Computed values

r²SCAN0 predicts that Sc12TiCu13O26 (R-3) has a theoretical gap between filled and empty levels of 3.574 eV and a largest spin moment on one atom of 0.792 μB.
sX-LDA predicts that the point defect Vac(Bi) (q = 0) in SrBi2O6 (P6_3/mcm) (36-site supercell) has a theoretical gap between filled and empty levels of 0.031 eV, a net spin moment of the cell of 5.01 μB and a largest spin moment on one atom of 0.783 μB.
BEEF-vdW predicts that Ge substituting for P (site 5 of 6) in InGa4BP6 (P3m1) (1 in 24) has a theoretical gap between filled and empty levels of 0.000 eV.
PBEsol predicts that As substituting for N (next to 1 Ge and 3 Si) in ZrGe2Si3N8 (Imm2) (1 in 16) has a theoretical gap between filled and empty levels of 0.147 eV.
HSE06 gives the point defect Cd(Na) (6-fold site) in Na2AuSn3 (P6_3/mmc) (1 out of 8) a theoretical gap between filled and empty levels of 0.000 eV.
LDA gives the point defect I(Se) in Hf2SeTe3 (P-3m1) (1 out of 6) a theoretical gap between filled and empty levels of 0.000 eV.
HSE06 gives the point defect Vac(P) (q = 0) (site 1 of 6) in In7P6Sb (P1) (28-site supercell) a theoretical gap between filled and empty levels of 0.000 eV.
r²SCAN+SOC gives PtCuPS2 (Cmc2_1) a theoretical gap between filled and empty levels of 0.120 eV.
HISS gives LiSbS (P21/m) a theoretical gap between filled and empty levels of 0.000 eV.
r2SCAN predicts that the point defect Bi(Te) (site 2 of 5) in Hg7Se2Te5 (Cm) (dopant: Bi, 20%) has a theoretical gap between filled and empty levels of 0.000 eV.
r2SCAN gives the point defect Mn(Cu) (q = 0) (6-fold site) in MnCu2TeO6 (R3) (40-site supercell) a theoretical gap between filled and empty levels of 0.000 eV.
HSE06 gives InAlPSb (R3m) a theoretical gap between filled and empty levels of 0.166 eV.